PBEsol ΔSCF on r2SCAN+rVV10 geometries gives a Si atom (in C2H7O3Si; bonded to 3 O, and to O of the surface) of the adsorbed product of the step O-Si(OMe)3* + H2O → O-Si(OH)(OMe)2* + MeOH (earlier: Si(OMe)4 binds at O-H and loses OMe as MeOH) on amorphous SiO2 with 4.1 OH per nm² (coverage 0.69 per nm²) (remark: not checked against measurements; one small patch, and a learned potential made the glass; the surface is metastable, as it has a lower form; the product may have lower forms) a core-level Si 2p3/2 binding-energy shift (relative to Si bonded to 4 O in gaseous Si(OMe)4) of 0.38 eV.

r2SCAN on HSE06 geometries predicts that a pair made of Y substituting for Hf and an O-site vacancy in polar orthorhombic hafnium oxide in Pca21 (charge 0, spin 1/2, on the O site with 3 Hf at a mean 2.10 Å, about C1 symmetry, nucleus: Hf with 6 O at 2.03 to 2.20 Å, with the most spin) (remark: hardly checked against measurements for such a metal; the electron may be partly the host's own; the orbital term is left out, and may be large; the isotropic part lacks core polarization) has a Hf-177 isotropic HFCC of 146 MHz and a ¹⁷⁷Hf dipolar HFC A_dip (A∥ = A_iso + 2A_dip) of 10.2 MHz.

PW6B95-D3(BJ)//ωB97X-D3(BJ) predicts that the reactant complex of the gas-phase oxidative addition Rh(EtCp)(CO) + SiH2Cl2 → Rh(SiH2Cl)(EtCp)Cl(CO) (2S+1 = 1) (remark: not checked against measurements) has a relative enthalpy at 298 K (vs. separated reactants) of -70.7 kJ/mol.

PBEsol + Landauer transport predicts that O interstitial at the asymmetric Σ27 (1 -4 1)/(-11 -4 5) grain boundary in fcc Ir (35.4° misorientation) (site ranked 88 of 123 by stability with a machine-learned interatomic potential (1 = most stable), 1.06 solute atoms/nm²) (remark: the same calculation in r2SCAN missed its lab check on pure metals' clean boundaries) has an impurity-induced excess boundary resistance (resistance × area) of 0.042 fΩ m², an area-normalized resistance of 0.652 fΩ m², a ⟨R⟩ for electrons impinging from the (1 -4 1) grain of 57.6 %, a ⟨R⟩ for electrons impinging from the (-11 -4 5) grain of 56.9 % and a ballistic Landauer conductance per unit area of 0.8773 ×10¹⁵ S/m².

HSE predicts that Pt on Si's site next to Sb on Si's site in diamond cubic Si in Fd-3m (charge 0, spin 1/2, about Cs symmetry, nucleus: Si with 4 Si at 2.35 to 2.36 Å, 5.91 Å from the atom with the most spin, mean of 2 alike) (remark: the isotropic part lacks core polarization) has a ²⁹Si principal hyperfine coupling constant (smallest in magnitude) of -21.0 MHz, a median-magnitude eigenvalue of A(²⁹Si) of -21.6 MHz and a largest-magnitude principal value of the ²⁹Si hyperfine tensor of -32.6 MHz.

r2SCAN+rVV10 predicts that a free-standing rock-salt (Fm-3m) AlN(100) slab with 8 cation layers (2×2 in-plane cell, uptake of 2 HF per face per 32 Å²) (remark: not checked against measurements; it may have no barrier to the lower form; only metastable) has an interlayer relaxation between cation layers 1 and 2 relative to the bulk (numbered from the surface, averaged over both faces) of 2.9 %, an interlayer relaxation between cation layers 2 and 3 relative to the bulk (numbered from the surface, averaged over both faces) of -0.1 %, an interlayer relaxation between cation layers 3 and 4 relative to the bulk (numbered from the surface, averaged over both faces) of 0.1 % and an interlayer relaxation between cation layers 4 and 5 relative to the bulk (numbered from the surface, averaged over both faces) of 0.1 %.

r²SCAN gives a pair made of P substituting for Si and Ti substituting for Si in 4H-silicon carbide in P63mc (4H polytype, charge +1, C1 symmetry, atom: the defect's P, with 4 C as neighbours) an ωE (stiffest axis, all other atoms clamped) of 531 1/cm, a middle principal Einstein frequency of the atom with the rest of the lattice held fixed of 513 1/cm and an Einstein-oscillator wavenumber ν̃_E for one atom vibrating along its axis of smallest force constant in an otherwise rigid lattice of 507 1/cm.

r2SCAN-D4//ωB97X-D3(BJ) gives the gas-phase ion-pair formation e⁻ + IrCp(vtms)(CO) → Ir(vtms)(CO)⁺ (rearranged) + Cp⁻ + e⁻ (vtms: vinyltrimethylsilane) (remark: not checked against measurements) a 0 K thermochemical threshold energy of 8.85 eV.